Relaxed structures from a DFT study of Cu substituting for Si at the (114)[1-10] symmetric tilt grain boundary in C11b MoSi2

They can include metastable forms and reference structures, such as a clean host or a free molecule. Learned potentials proposed many of the starting structures, and made any amorphous part.

A periodic cell (CuMo48Si95), relaxed in r2SCAN with the first 24 atoms held:
144
Lattice="6.792 -5.9819 0 6.792 5.9819 0 0 0 24.0344" pbc="T T T"
Si 7.597 -3.349 0.242
Si 5.333 2.633 0.242
Si 9.861 2.633 0.242
Mo 2.32 -0.952 0.492
Mo 6.848 -0.952 0.492
Mo 11.376 -0.952 0.492
Si 2.655 1.518 0.981
Si 7.183 1.518 0.981
Si 11.711 1.518 0.981
Si 4.716 -1.73 1.651
Si 9.244 -1.73 1.651
Si 6.98 4.252 1.651
Si 2.054 0.121 22.04
Si 6.582 0.121 22.04
Si 11.11 0.121 22.04
Si 6.552 -2.538 22.349
Si 4.288 3.444 22.349
Si 8.816 3.444 22.349
Mo 6.556 -5.119 22.925
Mo 4.292 0.863 22.925
Mo 8.82 0.863 22.925
Si 4.53 -1.563 23.307
Si 9.058 -1.563 23.307
Si 6.794 4.419 23.307
Mo 7.037 -5.204 2.062
Mo 4.773 0.779 2.062
Mo 9.301 0.779 2.062
Si 6.965 -2.637 2.56
Si 4.701 3.345 2.561
Si 9.229 3.345 2.561
Si 7.008 -0.051 3.011
Si 11.536 -0.051 3.011
Si 2.48 -0.049 3.013
Mo 4.731 -3.477 3.513
Mo 9.259 -3.477 3.516
Mo 6.995 2.505 3.514
Si 4.735 -0.904 4.055
Si 9.262 -0.904 4.056
Si 6.999 5.078 4.055
Si 6.993 -4.335 4.494
Si 4.729 1.647 4.495
Si 9.258 1.647 4.495
Mo 2.475 -1.773 4.992
Mo 7.002 -1.774 4.993
Mo 11.529 -1.774 4.995
Si 2.469 0.786 5.516
Si 6.998 0.782 5.511
Si 11.522 0.782 5.511
Si 4.733 -2.627 5.978
Si 9.262 -2.625 5.984
Si 6.999 3.355 5.979
Mo 0.207 -0.06 6.472
Mo 4.735 -0.059 6.474
Mo 9.26 -0.06 6.474
Si 6.998 -3.473 7.006
Si 4.731 2.514 7.013
Si 9.265 2.51 7.009
Si 2.47 -0.901 7.477
Si 6.995 -0.91 7.477
Si 11.524 -0.901 7.482
Mo 2.47 1.642 7.979
Mo 6.993 1.641 7.968
Mo 11.525 1.638 7.963
Si 4.736 -1.752 8.482
Si 9.249 -1.754 8.502
Si 6.995 4.229 8.475
Si 7.004 -5.205 8.918
Si 4.736 0.783 8.914
Si 9.27 0.772 8.927
Mo 6.974 -2.652 9.403
Mo 9.253 3.347 9.406
Mo 4.718 3.353 9.418
Si 2.481 -0.114 10.02
Si 7 -0.128 10.004
Si 11.493 -0.127 10.037
Si 4.763 -3.463 10.334
Si 7.028 2.538 10.342
Si 9.262 -3.429 10.407
Mo 4.775 -0.867 10.919
Mo 9.257 -0.854 10.92
Mo 7.042 5.107 10.91
Si 6.776 -4.438 11.301
Si 4.522 1.562 11.284
Si 9.053 1.563 11.287
Cu 8.09 -2.776 12.284
Si 3.749 -2.647 12.271
Si 5.972 3.374 12.268
Mo 2.299 0.812 12.496
Mo 11.241 0.931 12.522
Mo 6.746 0.993 12.507
Si 6.469 -1.423 12.934
Si 1.874 -1.567 13.011
Si 10.862 -1.558 12.984
Si 6.63 -4.255 13.637
Si 4.359 1.719 13.661
Si 8.883 1.725 13.677
Mo 4.305 -0.799 14.071
Mo 8.822 -0.756 14.087
Mo 6.553 5.2 14.076
Si 8.903 -3.354 14.521
Si 4.379 -3.36 14.571
Si 6.628 2.633 14.572
Si 2.057 0.042 15.014
Si 6.581 0.043 15.028
Si 11.106 0.04 15.019
Mo 6.6 -2.508 15.52
Mo 4.332 3.463 15.53
Mo 8.863 3.474 15.537
Si 6.595 -5.08 16.057
Si 4.324 0.894 16.065
Si 8.861 0.898 16.064
Si 4.338 -1.66 16.508
Si 8.854 -1.647 16.483
Si 6.596 4.331 16.502
Mo 2.06 1.768 16.999
Mo 6.586 1.771 17.008
Mo 11.118 1.769 17.009
Si 2.062 -0.786 17.518
Si 6.595 -0.79 17.516
Si 11.117 -0.788 17.516
Si 6.593 -3.357 17.979
Si 4.324 2.623 17.986
Si 8.854 2.621 17.991
Mo 4.324 0.054 18.486
Mo 8.853 0.055 18.489
Mo 13.379 0.056 18.487
Si 4.323 -2.517 19.018
Si 8.851 -2.515 19.014
Si 6.586 3.467 19.017
Si 2.059 0.899 19.482
Si 6.588 0.897 19.485
Si 11.115 0.898 19.485
Mo 2.061 -1.643 19.983
Mo 6.589 -1.644 19.98
Mo 11.116 -1.644 19.981
Si 6.588 -4.234 20.485
Si 4.324 1.746 20.486
Si 8.852 1.747 20.487
Si 4.318 -0.784 20.926
Si 8.845 -0.783 20.925
Si 6.582 5.199 20.925
Mo 4.332 -3.35 21.428
Mo 8.86 -3.349 21.426
Mo 6.596 2.632 21.428

A periodic cell (CuMo48Si95), relaxed in r2SCAN with the first 24 atoms held:
144
Lattice="6.792 -5.9819 0 6.792 5.9819 0 0 0 24.0344" pbc="T T T"
Si 7.597 -3.349 0.242
Si 5.333 2.633 0.242
Si 9.861 2.633 0.242
Mo 2.32 -0.952 0.492
Mo 6.848 -0.952 0.492
Mo 11.376 -0.952 0.492
Si 2.655 1.518 0.981
Si 7.183 1.518 0.981
Si 11.711 1.518 0.981
Si 4.716 -1.73 1.651
Si 9.244 -1.73 1.651
Si 6.98 4.252 1.651
Si 2.054 0.121 22.04
Si 6.582 0.121 22.04
Si 11.11 0.121 22.04
Si 6.552 -2.538 22.349
Si 4.288 3.444 22.349
Si 8.816 3.444 22.349
Mo 6.556 -5.119 22.925
Mo 4.292 0.863 22.925
Mo 8.82 0.863 22.925
Si 4.53 -1.563 23.307
Si 9.058 -1.563 23.307
Si 6.794 4.419 23.307
Mo 7.042 -5.208 2.062
Mo 4.779 0.774 2.062
Mo 9.306 0.774 2.062
Si 6.969 -2.643 2.561
Si 4.705 3.34 2.561
Si 9.233 3.339 2.561
Si 2.487 -0.059 3.01
Si 7.014 -0.058 3.01
Si 11.542 -0.058 3.01
Mo 4.738 -3.486 3.513
Mo 9.266 -3.486 3.512
Mo 7.003 2.496 3.513
Si 4.745 -0.916 4.054
Si 9.272 -0.915 4.055
Si 7.008 5.067 4.055
Si 7.003 -4.347 4.493
Si 4.739 1.635 4.493
Si 9.267 1.635 4.493
Mo 2.486 -1.788 4.993
Mo 7.013 -1.787 4.992
Mo 11.541 -1.787 4.994
Si 2.481 0.767 5.507
Si 7.01 0.767 5.509
Si 11.537 0.769 5.511
Si 4.748 -2.643 5.98
Si 9.275 -2.643 5.979
Si 7.011 3.339 5.978
Mo 0.22 -0.079 6.473
Mo 4.75 -0.078 6.473
Mo 9.276 -0.078 6.473
Si 7.013 -3.493 7.007
Si 4.75 2.494 7.008
Si 9.279 2.491 7.008
Si 2.486 -0.924 7.475
Si 7.012 -0.929 7.48
Si 11.541 -0.92 7.481
Mo 2.487 1.615 7.958
Mo 7.011 1.617 7.965
Mo 11.54 1.617 7.966
Si 4.751 -1.781 8.485
Si 9.273 -1.779 8.481
Si 7.016 4.211 8.475
Si 7.018 -5.217 8.936
Si 4.755 0.756 8.915
Si 9.286 0.751 8.917
Mo 7.004 -2.668 9.409
Mo 4.741 3.325 9.418
Mo 9.269 3.315 9.41
Si 7.015 -0.154 10.021
Si 2.496 -0.148 10.015
Si 11.535 -0.145 10.04
Si 9.305 -3.492 10.334
Si 7.048 2.505 10.333
Si 4.799 -3.488 10.357
Mo 4.792 -0.897 10.922
Mo 9.298 -0.91 10.922
Mo 7.06 5.07 10.898
Si 4.551 1.539 11.295
Si 9.05 1.524 11.294
Si 6.768 -4.496 11.369
Si 3.725 -2.66 12.271
Si 8.244 -2.704 12.274
Si 5.995 3.324 12.256
Mo 2.32 0.904 12.446
Mo 6.75 0.927 12.51
Mo 11.204 0.897 12.487
Si 6.393 -1.554 13.049
Si 10.907 -1.565 13.016
Si 1.875 -1.518 13.008
Cu 6.663 -4.085 13.579
Si 4.34 1.734 13.679
Si 8.881 1.725 13.674
Mo 6.504 5.173 14.04
Mo 4.27 -0.779 14.068
Mo 8.8 -0.784 14.068
Si 4.462 -3.381 14.55
Si 8.821 -3.377 14.585
Si 6.62 2.647 14.569
Si 2.01 0.062 14.987
Si 6.573 0.057 15.042
Si 11.11 0.065 14.997
Mo 4.311 3.475 15.526
Mo 8.851 3.482 15.524
Mo 6.587 -2.438 15.61
Si 6.573 -5.009 15.963
Si 4.307 0.902 16.07
Si 8.851 0.908 16.066
Si 4.317 -1.645 16.505
Si 8.847 -1.635 16.504
Si 6.582 4.356 16.484
Mo 2.048 1.775 17.01
Mo 6.575 1.79 17.008
Mo 11.098 1.778 17.005
Si 2.047 -0.773 17.506
Si 6.579 -0.776 17.529
Si 11.111 -0.774 17.509
Si 6.578 -3.353 17.996
Si 4.313 2.633 17.988
Si 8.843 2.636 17.984
Mo 4.31 0.067 18.495
Mo 8.847 0.068 18.495
Mo 13.369 0.069 18.477
Si 4.315 -2.506 19.017
Si 8.841 -2.506 19.018
Si 6.578 3.478 19.012
Si 2.049 0.903 19.486
Si 6.58 0.907 19.486
Si 11.11 0.906 19.483
Mo 2.054 -1.637 19.982
Mo 6.583 -1.637 19.993
Mo 11.111 -1.636 19.982
Si 6.582 -4.23 20.484
Si 4.318 1.753 20.485
Si 8.847 1.753 20.485
Si 4.313 -0.779 20.927
Si 8.841 -0.778 20.926
Si 6.577 5.207 20.916
Mo 4.328 -3.346 21.431
Mo 8.856 -3.346 21.432
Mo 6.592 2.638 21.43

A periodic cell (CuMo48Si95), relaxed in r2SCAN with the first 24 atoms held:
144
Lattice="6.792 -5.9819 0 6.792 5.9819 0 0 0 24.0344" pbc="T T T"
Si 7.597 -3.349 0.242
Si 5.333 2.633 0.242
Si 9.861 2.633 0.242
Mo 2.32 -0.952 0.492
Mo 6.848 -0.952 0.492
Mo 11.376 -0.952 0.492
Si 2.655 1.518 0.981
Si 7.183 1.518 0.981
Si 11.711 1.518 0.981
Si 4.716 -1.73 1.651
Si 9.244 -1.73 1.651
Si 6.98 4.252 1.651
Si 2.054 0.121 22.04
Si 6.582 0.121 22.04
Si 11.11 0.121 22.04
Si 6.552 -2.538 22.349
Si 4.288 3.444 22.349
Si 8.816 3.444 22.349
Mo 6.556 -5.119 22.925
Mo 4.292 0.863 22.925
Mo 8.82 0.863 22.925
Si 4.53 -1.563 23.307
Si 9.058 -1.563 23.307
Si 6.794 4.419 23.307
Mo 7.051 -5.2 2.059
Mo 4.787 0.783 2.058
Mo 9.315 0.783 2.058
Si 6.975 -2.633 2.557
Si 9.24 3.35 2.561
Si 4.713 3.351 2.562
Si 2.495 -0.047 3.011
Si 7.023 -0.045 3.01
Si 11.552 -0.047 3.011
Mo 4.748 -3.473 3.509
Mo 9.276 -3.473 3.508
Mo 7.012 2.511 3.511
Si 4.757 -0.898 4.052
Si 9.284 -0.897 4.052
Si 7.021 5.087 4.061
Si 7.015 -4.329 4.493
Si 4.751 1.654 4.493
Si 9.28 1.654 4.493
Mo 2.499 -1.766 4.993
Mo 7.027 -1.767 4.98
Mo 11.556 -1.766 4.994
Si 2.494 0.788 5.506
Si 7.024 0.792 5.509
Si 11.555 0.788 5.51
Si 4.764 -2.619 5.979
Si 9.292 -2.618 5.975
Si 7.027 3.365 5.984
Mo 0.24 -0.049 6.48
Mo 4.762 -0.049 6.466
Mo 9.296 -0.049 6.466
Si 7.032 -3.468 6.991
Si 4.767 2.524 7.008
Si 9.3 2.518 7.009
Si 2.502 -0.894 7.483
Si 7.031 -0.896 7.465
Si 11.566 -0.886 7.495
Mo 2.509 1.645 7.955
Mo 11.557 1.647 7.959
Mo 7.034 1.659 7.965
Si 4.773 -1.742 8.479
Si 9.299 -1.738 8.469
Si 7.041 4.256 8.487
Si 4.775 0.79 8.911
Si 9.324 0.777 8.915
Si 7.026 -5.144 9.011
Mo 7.038 -2.582 9.341
Mo 9.306 3.345 9.431
Mo 4.75 3.353 9.423
Si 2.507 -0.107 10.033
Si 7.035 -0.116 10.003
Si 11.598 -0.106 10.12
Si 4.885 -3.486 10.327
Si 9.282 -3.482 10.309
Si 7.067 2.56 10.334
Mo 4.812 -0.858 10.914
Mo 9.325 -0.887 10.913
Mo 7.118 5.08 10.923
Si 9.03 1.522 11.274
Si 4.524 1.563 11.282
Cu 6.741 -4.298 11.373
Si 3.67 -2.655 12.155
Si 8.222 -2.694 12.211
Si 5.973 3.356 12.224
Mo 2.256 0.901 12.512
Mo 6.72 0.95 12.518
Mo 11.109 0.929 12.606
Si 6.404 -1.523 13.023
Si 10.906 -1.54 13.021
Si 1.877 -1.553 13.054
Si 6.542 -4.307 13.619
Si 4.334 1.72 13.659
Si 8.855 1.713 13.664
Mo 4.261 -0.798 14.067
Mo 8.765 -0.814 14.064
Mo 6.524 5.17 14.081
Si 4.327 -3.363 14.557
Si 8.846 -3.38 14.562
Si 6.6 2.618 14.572
Si 2.027 0.042 15.025
Si 6.554 0.038 15.031
Si 11.078 0.039 15.032
Mo 6.566 -2.524 15.526
Mo 4.299 3.456 15.532
Mo 8.832 3.463 15.538
Si 6.563 -5.085 16.052
Si 4.299 0.887 16.064
Si 8.828 0.89 16.067
Si 4.308 -1.666 16.502
Si 8.828 -1.667 16.499
Si 6.566 4.322 16.502
Mo 2.034 1.758 17.013
Mo 6.562 1.76 17.01
Mo 11.088 1.758 17.02
Si 2.041 -0.796 17.521
Si 6.568 -0.8 17.518
Si 11.095 -0.797 17.521
Si 6.566 -3.37 17.989
Si 4.304 2.613 17.991
Si 8.833 2.614 17.995
Mo 4.306 0.048 18.489
Mo 8.831 0.046 18.487
Mo 13.36 0.047 18.487
Si 4.307 -2.522 19.02
Si 8.834 -2.522 19.019
Si 6.57 3.461 19.02
Si 2.043 0.892 19.487
Si 6.571 0.892 19.488
Si 11.1 0.893 19.488
Mo 2.048 -1.648 19.983
Mo 6.577 -1.648 19.982
Mo 11.104 -1.649 19.982
Si 6.577 -4.239 20.488
Si 4.314 1.743 20.488
Si 8.841 1.742 20.489
Si 4.309 -0.787 20.927
Si 8.836 -0.788 20.927
Si 6.572 5.195 20.926
Mo 4.325 -3.352 21.43
Mo 8.853 -3.352 21.429
Mo 6.589 2.63 21.43

A periodic cell (CuMo48Si95), relaxed in r2SCAN with the first 24 atoms held:
144
Lattice="6.792 -5.9819 0 6.792 5.9819 0 0 0 24.0344" pbc="T T T"
Si 7.597 -3.349 0.242
Si 5.333 2.633 0.242
Si 9.861 2.633 0.242
Mo 2.32 -0.952 0.492
Mo 6.848 -0.952 0.492
Mo 11.376 -0.952 0.492
Si 2.655 1.518 0.981
Si 7.183 1.518 0.981
Si 11.711 1.518 0.981
Si 4.716 -1.73 1.651
Si 9.244 -1.73 1.651
Si 6.98 4.252 1.651
Si 2.054 0.121 22.04
Si 6.582 0.121 22.04
Si 11.11 0.121 22.04
Si 6.552 -2.538 22.349
Si 4.288 3.444 22.349
Si 8.816 3.444 22.349
Mo 6.556 -5.119 22.925
Mo 4.292 0.863 22.925
Mo 8.82 0.863 22.925
Si 4.53 -1.563 23.307
Si 9.058 -1.563 23.307
Si 6.794 4.419 23.307
Mo 7.036 -5.201 2.058
Mo 4.773 0.78 2.058
Mo 9.301 0.78 2.058
Si 6.964 -2.634 2.558
Si 4.7 3.348 2.559
Si 9.228 3.348 2.557
Si 2.479 -0.047 3.009
Si 7.007 -0.048 3.008
Si 11.535 -0.048 3.009
Mo 4.729 -3.474 3.51
Mo 9.257 -3.473 3.511
Mo 6.994 2.508 3.51
Si 4.733 -0.9 4.049
Si 9.261 -0.9 4.052
Si 6.997 5.082 4.051
Si 6.992 -4.33 4.49
Si 4.728 1.652 4.489
Si 9.256 1.651 4.489
Mo 2.472 -1.769 4.985
Mo 7.001 -1.769 4.988
Mo 11.528 -1.768 4.989
Si 2.467 0.791 5.506
Si 6.995 0.788 5.503
Si 11.522 0.789 5.506
Si 4.731 -2.62 5.973
Si 9.259 -2.62 5.976
Si 6.996 3.362 5.973
Mo 0.204 -0.051 6.467
Mo 4.733 -0.052 6.46
Mo 9.259 -0.054 6.47
Si 6.993 -3.463 7.003
Si 4.731 2.521 7.005
Si 9.259 2.517 6.995
Si 2.466 -0.893 7.466
Si 6.995 -0.895 7.473
Si 11.521 -0.895 7.476
Mo 6.991 1.647 7.955
Mo 11.519 1.644 7.959
Mo 2.461 1.653 7.963
Si 4.724 -1.741 8.463
Si 9.25 -1.746 8.482
Si 6.992 4.241 8.473
Si 6.998 -5.192 8.913
Si 4.734 0.789 8.904
Si 9.256 0.787 8.916
Mo 6.974 -2.633 9.409
Mo 9.244 3.349 9.377
Mo 4.717 3.362 9.409
Si 2.478 -0.109 10.007
Si 6.982 -0.11 10.026
Si 11.511 -0.115 10.024
Si 4.731 -3.437 10.332
Si 7.035 2.538 10.329
Si 9.275 -3.434 10.359
Mo 9.269 -0.864 10.929
Mo 4.737 -0.849 10.866
Mo 7.045 5.129 10.915
Si 6.777 -4.396 11.295
Si 4.526 1.579 11.291
Si 9.069 1.604 11.301
Si 8.27 -2.638 12.338
Si 6.042 3.352 12.282
Si 3.906 -2.614 12.353
Mo 2.234 0.934 12.512
Mo 11.261 0.921 12.509
Mo 6.763 0.99 12.474
Cu 6.411 -1.561 12.917
Si 10.955 -1.55 13.009
Si 1.923 -1.548 12.983
Si 6.619 -4.223 13.66
Si 4.395 1.673 13.674
Si 8.89 1.735 13.664
Mo 4.248 -0.812 14.11
Mo 8.874 -0.778 14.077
Mo 6.567 5.202 14.07
Si 4.39 -3.357 14.604
Si 8.913 -3.369 14.593
Si 6.635 2.604 14.574
Si 2.061 0.037 15.032
Si 6.575 -0.013 14.954
Si 11.124 0.036 15.033
Mo 4.344 3.46 15.537
Mo 8.857 3.462 15.535
Mo 6.609 -2.543 15.571
Si 6.6 -5.09 16.069
Si 4.335 0.875 16.068
Si 8.85 0.886 16.062
Si 4.334 -1.664 16.523
Si 8.866 -1.657 16.501
Si 6.601 4.32 16.502
Mo 2.066 1.759 17.023
Mo 6.589 1.755 17.006
Mo 11.115 1.759 17.021
Si 2.063 -0.795 17.525
Si 6.597 -0.795 17.509
Si 11.122 -0.798 17.52
Si 6.595 -3.362 17.994
Si 4.328 2.612 17.991
Si 8.854 2.612 17.991
Mo 4.326 0.046 18.497
Mo 8.855 0.049 18.494
Mo 13.38 0.047 18.494
Si 4.325 -2.523 19.024
Si 8.852 -2.521 19.021
Si 6.588 3.458 19.017
Si 2.061 0.892 19.492
Si 6.589 0.891 19.486
Si 11.116 0.892 19.491
Mo 2.061 -1.649 19.986
Mo 6.59 -1.649 19.988
Mo 11.119 -1.649 19.985
Si 6.588 -4.238 20.489
Si 4.325 1.743 20.489
Si 8.852 1.743 20.488
Si 4.318 -0.787 20.929
Si 8.845 -0.786 20.927
Si 6.582 5.195 20.928
Mo 4.332 -3.352 21.434
Mo 8.861 -3.352 21.433
Mo 6.596 2.63 21.43

A periodic cell (CuMo48Si95), relaxed in r2SCAN with the first 24 atoms held:
144
Lattice="6.792 -5.9819 0 6.792 5.9819 0 0 0 24.0344" pbc="T T T"
Si 7.597 -3.349 0.242
Si 5.333 2.633 0.242
Si 9.861 2.633 0.242
Mo 2.32 -0.952 0.492
Mo 6.848 -0.952 0.492
Mo 11.376 -0.952 0.492
Si 2.655 1.518 0.981
Si 7.183 1.518 0.981
Si 11.711 1.518 0.981
Si 4.716 -1.73 1.651
Si 9.244 -1.73 1.651
Si 6.98 4.252 1.651
Si 2.054 0.121 22.04
Si 6.582 0.121 22.04
Si 11.11 0.121 22.04
Si 6.552 -2.538 22.349
Si 4.288 3.444 22.349
Si 8.816 3.444 22.349
Mo 6.556 -5.119 22.925
Mo 4.292 0.863 22.925
Mo 8.82 0.863 22.925
Si 4.53 -1.563 23.307
Si 9.058 -1.563 23.307
Si 6.794 4.419 23.307
Mo 7.041 -5.206 2.06
Mo 4.777 0.776 2.06
Mo 9.305 0.777 2.061
Si 6.967 -2.64 2.559
Si 4.704 3.343 2.56
Si 9.232 3.342 2.56
Si 2.484 -0.055 3.009
Si 7.012 -0.055 3.009
Si 11.54 -0.055 3.009
Mo 4.735 -3.482 3.512
Mo 9.264 -3.482 3.512
Mo 7 2.5 3.513
Si 4.741 -0.909 4.053
Si 9.269 -0.91 4.054
Si 7.005 5.072 4.053
Si 7 -4.341 4.491
Si 4.736 1.641 4.492
Si 9.264 1.641 4.492
Mo 2.482 -1.781 4.991
Mo 7.009 -1.78 4.989
Mo 11.538 -1.78 4.992
Si 2.476 0.776 5.506
Si 7.005 0.775 5.508
Si 11.533 0.775 5.508
Si 4.742 -2.635 5.976
Si 9.271 -2.634 5.977
Si 7.007 3.347 5.977
Mo 0.215 -0.07 6.469
Mo 4.744 -0.069 6.47
Mo 9.272 -0.068 6.473
Si 7.006 -3.481 7
Si 4.744 2.502 7.007
Si 9.273 2.5 7.007
Si 2.479 -0.914 7.472
Si 7.007 -0.914 7.474
Si 11.535 -0.913 7.48
Mo 2.479 1.626 7.953
Mo 7.007 1.628 7.965
Mo 11.533 1.627 7.965
Si 4.743 -1.762 8.477
Si 9.268 -1.766 8.482
Si 7.006 4.217 8.477
Si 7.01 -5.215 8.915
Si 4.747 0.773 8.916
Si 9.28 0.763 8.921
Mo 6.998 -2.653 9.392
Mo 4.73 3.332 9.413
Mo 9.264 3.329 9.411
Si 2.482 -0.137 9.999
Si 7.014 -0.137 10.018
Si 11.527 -0.139 10.037
Si 4.792 -3.471 10.337
Si 9.28 -3.469 10.344
Si 7.042 2.521 10.34
Mo 4.785 -0.878 10.911
Mo 9.294 -0.895 10.93
Mo 7.04 5.097 10.903
Si 6.815 -4.416 11.314
Si 9.058 1.54 11.304
Si 4.529 1.55 11.31
Si 3.725 -2.649 12.248
Si 5.964 3.343 12.257
Si 8.329 -2.704 12.384
Mo 2.27 0.859 12.405
Mo 6.751 0.948 12.491
Mo 11.284 0.935 12.503
Si 1.873 -1.542 13.032
Si 6.442 -1.51 12.995
Si 10.908 -1.535 13.056
Si 6.668 -4.239 13.698
Si 8.867 1.744 13.682
Si 4.247 1.755 13.702
Mo 4.28 -0.787 14.048
Mo 8.808 -0.706 14.055
Mo 6.541 5.202 14.062
Cu 8.869 -3.408 14.517
Si 4.361 -3.349 14.575
Si 6.61 2.63 14.575
Si 2.051 0.111 14.996
Si 6.564 0.054 15.029
Si 11.11 0.056 15.039
Mo 6.535 -2.482 15.544
Mo 8.852 3.484 15.528
Mo 4.381 3.492 15.557
Si 6.608 -5.058 16.065
Si 4.296 0.923 16.065
Si 8.846 0.891 16.07
Si 8.851 -1.707 16.419
Si 4.326 -1.641 16.504
Si 6.584 4.346 16.505
Mo 6.582 1.775 17.013
Mo 11.103 1.775 17.015
Mo 2.05 1.75 17.067
Si 2.055 -0.78 17.514
Si 6.594 -0.786 17.511
Si 11.103 -0.788 17.516
Si 6.584 -3.35 17.991
Si 4.315 2.633 17.992
Si 8.846 2.627 17.988
Mo 4.321 0.058 18.495
Mo 8.845 0.053 18.488
Mo 13.37 0.059 18.496
Si 4.317 -2.51 19.016
Si 8.845 -2.51 19.007
Si 6.581 3.472 19.017
Si 2.054 0.908 19.485
Si 6.582 0.9 19.484
Si 11.11 0.901 19.485
Mo 2.057 -1.642 19.987
Mo 6.584 -1.64 19.989
Mo 11.113 -1.64 19.991
Si 6.585 -4.232 20.486
Si 4.319 1.75 20.486
Si 8.848 1.747 20.483
Si 4.315 -0.781 20.925
Si 8.843 -0.783 20.924
Si 6.578 5.202 20.925
Mo 4.328 -3.347 21.434
Mo 8.857 -3.347 21.439
Mo 6.594 2.634 21.434

A periodic cell (CuMo48Si95), relaxed in r2SCAN with the first 24 atoms held:
144
Lattice="6.792 -5.9819 0 6.792 5.9819 0 0 0 24.0344" pbc="T T T"
Si 7.597 -3.349 0.242
Si 5.333 2.633 0.242
Si 9.861 2.633 0.242
Mo 2.32 -0.952 0.492
Mo 6.848 -0.952 0.492
Mo 11.376 -0.952 0.492
Si 2.655 1.518 0.981
Si 7.183 1.518 0.981
Si 11.711 1.518 0.981
Si 4.716 -1.73 1.651
Si 9.244 -1.73 1.651
Si 6.98 4.252 1.651
Si 2.054 0.121 22.04
Si 6.582 0.121 22.04
Si 11.11 0.121 22.04
Si 6.552 -2.538 22.349
Si 4.288 3.444 22.349
Si 8.816 3.444 22.349
Mo 6.556 -5.119 22.925
Mo 4.292 0.863 22.925
Mo 8.82 0.863 22.925
Si 4.53 -1.563 23.307
Si 9.058 -1.563 23.307
Si 6.794 4.419 23.307
Mo 7.049 -5.201 2.055
Mo 4.785 0.78 2.055
Mo 9.313 0.781 2.058
Si 6.974 -2.635 2.561
Si 4.71 3.347 2.561
Si 9.239 3.346 2.561
Si 7.022 -0.05 3.012
Si 2.493 -0.05 3.012
Si 11.548 -0.05 3.013
Mo 4.744 -3.476 3.507
Mo 9.273 -3.477 3.502
Mo 7.011 2.506 3.507
Si 4.754 -0.901 4.054
Si 9.282 -0.905 4.057
Si 7.017 5.081 4.053
Si 7.013 -4.333 4.492
Si 4.748 1.65 4.492
Si 9.276 1.646 4.497
Mo 2.496 -1.773 4.987
Mo 7.024 -1.772 4.986
Mo 11.552 -1.77 4.985
Si 2.491 0.792 5.506
Si 7.022 0.783 5.509
Si 11.548 0.784 5.512
Si 4.758 -2.623 5.979
Si 9.287 -2.622 5.994
Si 7.024 3.358 5.979
Mo 0.228 -0.059 6.465
Mo 4.767 -0.058 6.464
Mo 9.289 -0.064 6.475
Si 7.028 -3.464 7.005
Si 4.76 2.518 7.003
Si 9.293 2.514 7.009
Si 2.5 -0.896 7.476
Si 7.038 -0.905 7.485
Si 11.542 -0.905 7.487
Mo 2.5 1.619 7.898
Mo 7.032 1.64 7.955
Mo 11.549 1.646 7.961
Si 4.766 -1.735 8.474
Si 7.024 4.244 8.468
Si 9.3 -1.811 8.573
Si 7.072 -5.181 8.914
Si 4.751 0.806 8.915
Si 9.298 0.762 8.913
Mo 6.965 -2.626 9.409
Mo 4.821 3.374 9.412
Mo 9.279 3.36 9.417
Si 2.504 -0.069 10.041
Si 7.028 -0.119 10.024
Si 11.556 -0.111 10.015
Si 4.778 -3.45 10.328
Si 7.061 2.522 10.308
Cu 9.297 -3.505 10.369
Mo 4.807 -0.865 10.92
Mo 9.333 -0.798 10.947
Mo 7.061 5.105 10.923
Si 4.399 1.565 11.248
Si 6.797 -4.443 11.262
Si 9.057 1.581 11.286
Si 8.222 -2.655 12.126
Si 5.908 3.32 12.165
Si 3.739 -2.636 12.252
Mo 6.709 0.948 12.516
Mo 11.264 0.95 12.527
Mo 2.131 0.912 12.608
Si 1.856 -1.546 13.008
Si 6.422 -1.533 13.02
Si 10.922 -1.516 13.029
Si 6.617 -4.248 13.648
Si 4.316 1.703 13.653
Si 8.844 1.719 13.661
Mo 4.271 -0.802 14.081
Mo 8.789 -0.791 14.068
Mo 6.516 5.187 14.066
Si 4.345 -3.364 14.575
Si 8.851 -3.355 14.559
Si 6.588 2.631 14.554
Si 2.033 0.042 15.034
Si 6.556 0.046 15.026
Si 11.09 0.045 15.031
Mo 6.573 -2.512 15.538
Mo 4.303 3.467 15.528
Mo 8.834 3.465 15.528
Si 6.571 -5.085 16.063
Si 4.301 0.897 16.064
Si 8.831 0.894 16.064
Si 4.307 -1.656 16.506
Si 8.837 -1.658 16.503
Si 6.571 4.325 16.498
Mo 2.038 1.763 17.02
Mo 6.564 1.767 17.009
Mo 11.093 1.765 17.011
Si 2.042 -0.792 17.522
Si 6.571 -0.791 17.521
Si 11.099 -0.793 17.52
Si 6.572 -3.363 17.992
Si 4.306 2.618 17.991
Si 8.834 2.618 17.99
Mo 4.306 0.051 18.49
Mo 8.835 0.053 18.488
Mo 13.362 0.051 18.488
Si 4.309 -2.518 19.02
Si 8.836 -2.518 19.02
Si 6.572 3.464 19.018
Si 2.045 0.896 19.488
Si 6.573 0.896 19.486
Si 11.102 0.895 19.488
Mo 2.05 -1.646 19.982
Mo 6.578 -1.645 19.983
Mo 11.106 -1.645 19.982
Si 6.579 -4.237 20.489
Si 4.315 1.745 20.489
Si 8.843 1.745 20.488
Si 4.309 -0.785 20.927
Si 8.837 -0.785 20.927
Si 6.573 5.197 20.927
Mo 4.326 -3.351 21.429
Mo 8.854 -3.351 21.429
Mo 6.59 2.632 21.428
